DFT results

When Th2Tl [I4/mcm, tetragonal] is calculated with r²SCAN, the bulk elastic modulus is 70 GPa.

We ran r2SCAN+rVV10 on BaZnF4(010) [Cmc2_1] deposited on CuGaSe2(101) [I-42d] and found that its work of interfacial separation is 0.223 J m-2, its shortest film–substrate distance is 2.30 Å and its interface dipole is -0.295 eV.